TlMgCl3 (Pnma)
functional: r2SCAN
magnetic moment: 0.0 Bohr magnetons per atom

BaHg₂ZnS₄ (I222)
functional: r2SCAN+rVV10
magnetic moment: 0.0 Bohr magnetons per atom